Computed values

We ran r2SCAN on HSE06 geometries on a W–Ca defect pair ($\mathrm{W_{Hf}}$–$\mathrm{Ca_{Hf}}$) in monoclinic hafnium oxide (charge +1, spin 1/2, about C1 symmetry, nucleus: Hf with 7 O at 2.05 to 2.26 Å, 3.78 Å from the atom with the most spin) (remark: this charge is never the stable one) and found that its net spin on the atom (in its Voronoi cell) is -0.001 electrons.